First-principles data

We ran GGA-PBEsol on N_As in cubic boron monoarsenide (spin-1/2 defect with net charge -1, N in an off-center position) (remark: from a small supercell, whose images affect the defect strongly) and found that its distance from N to B (the 3 nearest B among the neighbors of N and of its starting site) is 1.56 Å, its stretching force constant between N and B (the 3 nearest B among the neighbors of N and of its starting site) is 9.5 eV/Å², its distance from N to B (the 4th nearest B among the neighbors of N and of its starting site) is 2.77 Å and its stretching force constant between N and B (the 4th nearest B among the neighbors of N and of its starting site) is -0.3 eV/Å².